Computed values

| Compound | System | Method | Remark | Result |
|---|---|---|---|---|
| wurtzite AlN:Ca (18.8% of cation sites) with compensating N vacancies (6.25% of N sites) | stress-free, one quasi-random Al39Ca9N45 cell, single domain | r2SCAN+rVV10 | this method missed its lab check | piezoelectric tensor component d<sub>33</sub> 8.9 pm/V; piezoelectric tensor component d<sub>31</sub> -3.6 pm/V; piezoelectric tensor component d<sub>15</sub> -3.6 pm/V; clamped-film piezoelectric coefficient d33,f along c 5.73 pm/V |
| (111) rs-MgO/rs-BeO SL | 2 and 1 cation planes in turn, stress-free | r2SCAN+rVV10 | not checked against measurements; the rock-salt cell is probably only metastable; the rock-salt cell is far from its ideal form | E − [0.667 E(rs-MgO) + 0.333 E(wz-BeO)] 347.6 meV per formula unit |
| isolated system of one neutral sodium atom and one neutral niobium atom | lowest electronic state found, relative to the separate atoms | scalar-relativistic ωB97M-V | not checked against measurements | interaction energy at a separation of 0.2 Å 8529.2 eV; interaction energy at a separation of 0.25 Å 5298.3 eV; interaction energy at a separation of 0.3 Å 3450.9 eV; interaction energy at a separation of 0.35 Å 2357.7 eV; interaction energy at a separation of 0.4 Å 1681.9 eV; interaction energy at a separation of 0.45 Å 1239.1 eV |
| CoCl<sub>2</sub> (10-14) | reaction CoH2* → Co vacancy + CoH2(g) at a top Co atom (originally bonded to 5 Cl), 1.49 nm² cell | r2SCAN+rVV10 | not checked against measurements; a state may be metastable; includes a rearrangement of the surface | desorption energy of the volatile etch product 2.90 eV |
| tetragonal (P42/nmc) HfO2 with Te on 6.25% of the cation sites | stress-free, one quasi-random Hf30Te2O64 cell | LDA | the same calculation in r2SCAN+rVV10 missed its lab check; the tetragonal cell is distorted, and is tetragonal only on average | orientationally averaged static dielectric constant, clamped cell 35.8; lowest principal static κ at fixed strain 22.6; intermediate principal static dielectric constant (strain-clamped) 36.2; maximum principal static dielectric constant, strain-clamped 48.6 |
| amorphous Al2O3 with 7.2 OH per nm² | reaction pyrrole → NC4H4* + H* (by N-H scission), 1.11 nm² cell, gas at 10 Pa | transition-state theory on ωB97M-V//r2SCAN+rVV10 | r2SCAN+rVV10 missed its lab check on sticking probabilities; includes a surface proton's move; one patch of a glass that a learned potential made; the slab has a lower form; with estimated vibrations | decadic logarithm of the rate coefficient in s⁻¹ for reaction out of the adsorbed state at 250 °C -0.4 |
| isolated system of one neutral magnesium atom and one neutral lutetium atom | lowest electronic state found, relative to the separate atoms | scalar-relativistic r2SCAN | not checked against measurements | interaction energy at a separation of 1.2 Å 48.02 eV; interaction energy at a separation of 1.3 Å 32.91 eV; interaction energy at a separation of 1.4 Å 22.84 eV; interaction energy at a separation of 1.5 Å 16.10 eV; interaction energy at a separation of 1.6 Å 11.58 eV; interaction energy at a separation of 1.8 Å 6.269 eV |
| HfO<sub>2</sub>(001) (monoclinic, clean surface) | ordered monolayer of the thiol C4H10S (R-SH → RS* + H*, R = butyl, H* on a surface anion) | optB88-vdW on rev-vdW-DF2 geometries | this kind of calculation missed its lab check | grafting density that minimizes the energy per molecule (candidates 2.53 and 3.79) 2.53 molecules/nm² |
| dipolar dissociation (DD) channel e⁻ + SnOCl → Cl⁻ + [SnO]⁺ + e⁻ (gas phase) | - | ωB97M-V//ωB97X-D3(BJ) | not checked against measurements | thermochemical threshold E<sub>th</sub>(0 K) 7.87 eV |
| the aqueous equilibrium [Al(C2O4)(H2O)4]⁺ ⇌ [Al(C2O4)(OH)(H2O)3] + H⁺ | ligand, in any protonation state: oxalate | r2SCAN-D4/SMD//B3LYP-D4 with no outer waters and a literature proton hydration energy | the same calculation in ωB97M-V/SMD missed its lab check; the method's mean absolute error on like measurements is 4.0 log units | −log₁₀ K<sub>a</sub> (T = 25 °C) 0.6 |
| amorphous InGaO_x (In/Ga = 2/1) | O atom (bonded to 3 In and 1 Ga; 2.59 Å from the defect) at interstitial H (charge -1; as a hydroxyl; nearest metals Ga at 2.4 Å, In at 2.6 Å, In at 2.6 Å, Ga at 2.8 Å and In at 2.9 Å) | LAK on r2SCAN geometries | such values missed their lab check; a learned potential made the glass; metals trap two of the electrons, and in HSE06 such forms are almost never as stable as charge +1 | ¹⁷O quadrupole coupling constant (C_Q) 3.48 MHz |
| amorphous InGaZnO<sub>4</sub> with a low mass density of 4.75 g cm⁻³ | Ga atom (bonded to 4 O; 2.58 Å from the defect) at an O vacancy (charge +2; the missing O was bonded to 1 In and 2 Ga; nearest metals In at 2.5 Å, Ga at 2.6 Å, Ga at 2.8 Å, Zn at 3.3 Å and Zn at 3.3 Å) | r2SCAN | such values missed their lab check; a learned potential made the glass | NQCC C_Q for Ga-71 27.0 MHz; asymmetry η<sub>Q</sub> of the quadrupole coupling tensor 0.58 |
| a-Si<sub>3</sub>N<sub>4</sub> surface bearing 4.3 NH<sub>2</sub> groups and 4.3 NH groups per nm² | reaction RuO4 → RuO4* (in which the surface's Si-N bond parts) at a full inhibitor layer of butyltrihydroxysilane (bound by Si(nBu)(OH)3 + NH2* → SiC4H11O3* + NH3; 3.4 per nm²), less one molecule per cell,, 1.16 nm² cell, gas at 10 Pa | transition-state theory on r2SCAN+rVV10 | not checked against measurements; a structure isn't fully relaxed; from a constrained structure, not a true saddle; its edge-sharing tetrahedra may be unusually reactive; one patch of a glass that a learned potential made; other bonds change too; the final products' energy is unknown; the reference layer relaxed to a lower form; the slab has a lower form; with estimated vibrations | base-10 logarithm of the per-site net rate in s⁻¹ at 150 °C, assuming no competing reactions -41.9; base-10 logarithm of the per-site net rate in s⁻¹ at 250 °C, assuming no competing reactions -33.7; base-10 logarithm of the per-site net rate in s⁻¹ at 350 °C, assuming no competing reactions -28.1 |
| Al(CH<sub>3</sub>)<sub>2</sub>F adsorbed on the Mo(321) surface | - | optB88-vdW//rev-vdW-DF2 | the same calculation in rev-vdW-DF2 missed its lab check | binding energy to the surface (negative if bound) -2.31 eV; E<sub>f</sub> (vs. Al(s), CH<sub>4</sub>(g), HF(g), H<sub>2</sub>(g)) -2.65 eV |
| amorphous GaZnO_x (Ga/Zn = 1/5) | Zn atom (bonded to 4 O; 3.28 Å from the defect) at an O vacancy (charge 0; the missing O was bonded to 2 Ga and 1 Zn; nearest metals Ga at 1.4 Å, Ga at 1.6 Å, Zn at 1.7 Å, Zn at 3.3 Å and Zn at 3.4 Å) | r2SCAN | such values missed their lab check; a learned potential made the glass | ⁶⁷Zn quadrupolar coupling constant C_Q 22.6 MHz; asymmetry η<sub>Q</sub> of the quadrupole coupling tensor 0.51 |
| second TS of aqueous Al–O bond scission by the HF/H<sub>3</sub>O⁺ pair in AlF<sub>2</sub>(H<sub>2</sub>O)-OAl(OH)<sub>2</sub>(H<sub>2</sub>O) (a molecular model of Al<sub>2</sub>O<sub>3</sub>) | 3 further explicit waters, etchant at 1 mol/L, its parts already together, a path on which the metal first binds the new group; at this point: Al-O breaks | B3LYP-D4/C-PCM | - | length of the Al–O bond to the leaving group 2.761 Å; imaginary-mode frequency ν<sub>i</sub> (magnitude) 89 cm^-1 |